{"compound": "Sc3RuPt2", "space_group": "C2/m", "method": "HSE06", "theoretical bandgap [eV]": 0.00}
{"compound": "Ag2TlInI4", "space_group": "P2/m", "system": "on the lattice of Na2TlInI4", "method": "WC", "theoretical bandgap [eV]": 1.61}
{"compound": "CaAuBi", "space_group": "P63mc", "method": "r2SCAN", "theoretical bandgap [eV]": 0.00}
{"compound": "BeOsSn", "space_group": "I4mm", "method": "HSE06", "theoretical bandgap [eV]": 0.49}
{"compound": "CaHgCl2", "space_group": "R-3m", "system": "+2.25% shear strain between [0001] and [11-20]", "method": "HLE16", "theoretical bandgap [eV]": 3.10}
{"compound": "Ga5P2As2Sb", "space_group": "R3m", "method": "optB86b-vdW", "theoretical bandgap [eV]": 0.00}
{"compound": "ZnCP2", "space_group": "R-3m", "method": "HSE06", "theoretical bandgap [eV]": 0.00}
{"compound": "KCl2", "space_group": "I4/mmm", "method": "mBEEF", "theoretical bandgap [eV]": 3.42}
{"compound": "NbOs3", "space_group": "Pm-3m", "method": "N12", "theoretical bandgap [eV]": 0.00}
{"compound": "RhPtNi2Cu4", "space_group": "Fmm2", "method": "AM05", "theoretical bandgap [eV]": 0.00}
{"compound": "Y2PdAg", "space_group": "P4/mmm", "system": "+2% biaxial strain in the (110) plane, other dimensions held", "method": "r2SCAN", "theoretical bandgap [eV]": 0.00}
{"compound": "GaAl2B2P5", "space_group": "R3m", "method": "HSE06", "theoretical bandgap [eV]": 1.47}